Simulation summary

Crystal	Space group	Theory	Volume [Å³/atom]
Zn₂Hg₃S₂Te₃	Cm	SG4	28.0
SrMgZn₂	R3̄m	DFT (PBEsol)	24.6
Y₂ScN₃	Immm	DFT (PBEsol)	13.3
Nb₈Pd	I4/mmm	MACE-MPA-0 (machine-learned potential)	17.9
Ca₃LaRh₄Sn₈	Cm	DFT (PBEsol)	22.0
KInAs	P1̄	HSE06 hybrid DFT	31.4
Pt2Pd3Cu	P4/mmm	HSE06 hybrid DFT	14.5
BaSn₂Ge₂	I4/mmm	r2SCAN meta-GGA	28.6